DFT results

compound; system; functional; shortest bond from adsorbate N to surface Zn [Å]
pyridine adsorbed on bare zinc-blende ZnS(110); coverage 0.82 per nm², intact; r2SCAN+rVV10; 2.07